We ran B3LYP-D4/C-PCM on the second transition state in the aqueous cleavage of the Si-O bond of Si(NH2)(OH)2-OSiH3 (a cluster model of silicon oxynitride) by water (3 further explicit waters, in pure water, associative path; at this point: Si-O breaks) and found that its d(Si–O) for the bond to the leaving group is 2.667 Å and its magnitude of the imaginary wavenumber is 96 1/cm.

When oxygen vacancy in amorphous InGaZnO4 (168-atom supercell, sample 6) is calculated with HSE06 (relaxed in HSE06) (remark: a learned potential made the glass; not checked against measurements; the RPA puts such levels lower in energy), the CTL (+2/0) depth from the CBM, most stable site at each charge is -0.23 eV.

When O-site N with added F close to the a-Al2O3/a-InGaZnO4 interface (0.2 Å from interface 1 on the amorphous InGaZnO4 side) is calculated with HSE06 hybrid DFT (remark: one site in one model; its depth differs with its charge), the spin-only total magnetic moment of the supercell, charge state +4 is 0.00 μB.

We ran RPBE on a single Ir adatom at a B step (with a triangular microfacet), with Bi in every second site of its edge, of Ir(111) (remark: the adatom is metastable, as it's lower once it enters or rearranges the surface; the added element's arrangement is assumed) and found that its energy at the lower step edge relative to the terrace is -0.733 eV.

When the dissociation of gaseous Ga(O2CH) into Ga and O2CH is calculated with r²SCAN-D4//ωB97X-D3(BJ) (remark: not checked against measurements), the bond dissociation energy (BDE) at 0 K is 4.53 eV.

When the reaction O-H* + SiMe3(NC4H8) → O-SiMe2(NC4H8)* + CH4 (first ligand exchange) on α-cristobalite SiO2(101) with 4.9 single silanols per nm² (1.63 nm² cell) is calculated with HSE06-D3(BJ)//r²SCAN+rVV10 (remark: not checked against measurements), the adsorption energy before reaction (negative if bound) is -1.07 eV, the E_rxn (separated products vs. separated reactants) is -1.87 eV, the reaction energy for the lowest-energy site found, between separated reactants and separated products is -2.12 eV, the pre-desorption reaction energy, from separated reactants to adsorbed products is -2.06 eV and the E_des (product) is 0.19 eV.

When F⁻-mediated splitting of SiH2(GeH3)-GeH3 (SiGe model cluster) at its Si–Ge bond under aqueous conditions (associative attack at 1 molar etchant, with 3 more water molecules included explicitly) is calculated with ωB97M-V/C-PCM//B3LYP-D4 (remark: this method missed its lab check; ωB97M-V's barriers for Ge and SiGe are far above those from measured etch rates), the Gibbs free energy of activation ΔG‡ at 25 °C for the greatest climb from the reactants or any previously reached minimum is 69.3 kJ mol⁻¹ and the log10 of the per-bond transition state theory rate in s⁻¹ at 25 °C in 1 M etchant is 0.6.

We ran ωB97M-V//r²SCAN+rVV10 on the etch reaction HfF4(s) + 2 CF3COOH(g) → HfF2(CF3COO)2(g) + 2 HF(g) of bulk HfF4 (C2/c) (remark: only r2SCAN+rVV10 has a lab check's verdict) and found that its total reaction energy per atom removed is 3.08 eV.

When a Zn atom (bonded to 4 O; to 3 O without the defect; 3.89 Å from the defect) at interstitial H (charge -1; as a hydroxyl; nearest metals Zn at 2.4 Å, In at 2.5 Å, Zn at 2.6 Å, In at 2.6 Å and Zn at 2.8 Å) in indium zinc oxide (amorphous, 1 In per 3 Zn) is calculated with r2SCAN meta-GGA (remark: such values missed their lab check; a learned potential made the glass; metals trap two of the electrons, and in HSE06 such forms are almost never as stable as charge +1; includes a lasting rearrangement of the glass), the nuclear quadrupole coupling constant C_Q of ⁶⁷Zn is -23.0 MHz and the electric field gradient asymmetry parameter is 0.76.

When the reaction Ru(PhEt)(chd)* → Ru(cyclo[C(CH2CH2)CHCHCHCHCH])(chd)* + H* on Ru(10-15) (PhEt: ethylbenzene, chd: 1,3-cyclohexadiene) is calculated with rev-vdW-DF2 (remark: this method missed its lab check; a bond is so stretched that an adsorbate may be little more than its pieces), the activation barrier relative to the adsorbed reactant is 0.51 eV.

When the reaction MoO2Cl2 → MoO2Cl* + Cl* at a full inhibitor layer of hexanethiol (bound by HexSH → C6H13S* + ½ H2; 5.6 per nm²) on clean TiN(100) (1.78 nm² periodic slab, gas held at 10 Pa) is calculated with transition-state theory on rev-vdW-DF2//r²SCAN+rVV10 (remark: not checked against measurements; from a constrained structure, not a true saddle; its electronic state is in doubt; other bonds change too; the inhibitors move aside, over an unknown barrier; the top may be a constrained point on the way into the layer; with estimated vibrations), the log10(r_net / s⁻¹) per site at 250 °C, competing reactions neglected is -20.2, the log10(r_net / s⁻¹) per site at 400 °C, competing reactions neglected is -15.8 and the log10(r_net / s⁻¹) per site at 550 °C, competing reactions neglected is -13.0.

We ran PW6B95-D3(BJ)//ωB97X-D3(BJ) on the reaction of AlF3 with HCOOH to form Al(HCOO)F2 and HF in the gas phase (remark: the same calculation in ωB97M-V missed its lab check on activation energies; the saddle lies below the separated products) and found that its 298 K activation enthalpy for the singlet channel measured from the separated-reactant asymptote is -48.2 kJ mol⁻¹.

We ran DFT (PBEsol) on V_C-mediated N_C diffusion in 4H-carborundum (path: the lowest for long-range travel within one plane, charge +2) (remark: the pair may not be bound; not checked against measurements) and found that its migration barrier is 3.98 eV.

When the wet-etch step in which aqueous HF2⁻ breaks the SiHF-Si bond on a Si(100)-like edge of the H-capped Si10 cage (associative attack at 1 molar etchant, with 3 more water molecules included explicitly) is calculated with ωB97M-V/SMD//B3LYP-D4 (remark: this method missed its lab check), the electronic energy of the pre-reaction complex with respect to the separated reactants is -41.4 kJ mol⁻¹, the electronic energy of the intermediate (IM, adduct) relative to the separated-reactant asymptote is -53.1 kJ mol⁻¹, the electronic energy of the second transition state relative to the separated reactants (Si-F forms, Si-Si breaks and 2 H transfers) is -7.2 kJ/mol and the ΔE_el(separated reactants → product complex) is -158.2 kJ mol⁻¹.

We ran a collision-limit estimate on ωB97M(2)//PBE0-D3(BJ) on the gas-phase reaction AlMe2(CH2Ph) → AlMe2 + CH2Ph (remark: not checked against measurements) and found that its upper limit of log10 k∞ (k∞ in s⁻¹) at 200 °C is -14.5, its upper limit of log10 k∞ (k∞ in s⁻¹) at 300 °C is -8.6 and its upper limit of log10 k∞ (k∞ in s⁻¹) at 400 °C is -4.4.

We ran DFT (PBEsol) on the band of the O-H stretch of hydrogen-bonded OH2 bonded to Hf (3 modes per cell) on hydroxylated monoclinic HfO2(-111), with 2.3 terminal OH, 2.3 bridging OH and 2.3 H2O per nm² (1.3 nm² cell) (remark: such values missed their lab check in r2SCAN+rVV10) and found that its ω_harm (intensity-weighted mean) is 2569 1/cm.

When B in place of one Cu atom in the top plane of the Cu(110) surface is calculated with r²SCAN+rVV10 on rescaled rev-vdW-DF2 geometries (remark: the same calculation in rev-vdW-DF2 missed its lab check on pure metals; reference state: a whole plane shifted sideways, so it may depend on the slab's size), the segregation energy relative to the equivalent site 3.7 Å below the surface (negative if this site is favored) is -0.84 eV.

When the Mn_Ni substitutional defect at the (110) twin boundary in MnP-type NiSi (one segregated atom for every 0.68 nm² of boundary) is calculated with RPBE (remark: not checked against measurements; the fracture surfaces are metastable), the Rice-Wang change in work of separation per solute atom, solute at its most stable site on either fracture surface (negative if embrittling) is 0.43 eV.

We ran PBEsol on rescaled r²SCAN geometries on a freestanding 0.42-nm-diameter nanowire oriented along the [111] direction of trimolybdenum silicide (Pm-3n) (8 atoms/cell, cell formula Mo6Si2) (remark: partly reconstructed from the ideal cut) and found that its smearing-broadened DOS(E_F) for an in-gap Fermi level is 0.0003 states/(eV atom).

We ran ωB97M-V with measured sublimation enthalpies on the reaction Mo(PhMe)2(g) + 3 H2(g) → Mo(s) + PhMe(g) + 7/2 C2H4(g) (remark: this method missed its lab check) and found that its heat of reaction at 298 K (ΔH) is -0.69 eV.

We ran PBEsol on rescaled r²SCAN geometries on an additional N atom in a-Ti37Al27C36 (averaged over supercells, no ZPE correction) (remark: not checked against measurements; the glass itself settled at a site, which makes this unsure; for H in metallic glasses such barriers are mostly above the measured ones; a learned potential made the glass) and found that its activation energy of the diffusion coefficient is 1.67 eV.

We ran ωB97X-D3(BJ) on gaseous TaFCl2⁺ (doublet, cation of: dichlorofluorotantalum) and found that its internuclear separation R(Ta–F) is 1.815 Å, its centre-to-ligand Ta–Cl distance is 2.200 Å, its Cl–Ta–Cl angle is 119 ° and its Cl-Ta-F bond angle is 121 °.

When the Zn_In defect in bixbyite diindium trioxide (charge 0, spin 1/2, on the In site with 6 O at a mean 2.19 Å, about C2 symmetry, nucleus: In with 6 O at 2.12 to 2.24 Å, 4.93 Å from the atom with the most spin, mean of 2 alike) is calculated with DD-PBE0 on HSE06 geometries (remark: a lower, rearranged state exists), the ¹¹⁵In nuclear quadrupole coupling constant is -121 MHz and the Voronoi atomic spin population ρ is 0.000 electrons.

We ran DD-PBE0 on HSE06 geometries on the Cu_Si defect in elemental silicon (charge 0, spin 1/2, about Cs symmetry, nucleus: Si with 3 Si at 2.32 to 2.39 Å and 1 Cu at 2.33 Å, 3.67 Å from the atom with the most spin) (remark: not the lowest state that a search found; not HSE06's ground state; may be spin-contaminated; sensitive to the k-mesh; rough, as it's sensitive to the k-mesh; the isotropic part lacks core polarization) and found that its isotropic ²⁹Si hyperfine parameter A_iso is 43.5 MHz and its silicon-29 dipolar hyperfine coupling constant (A∥ − A_iso)/2 is 8.52 MHz.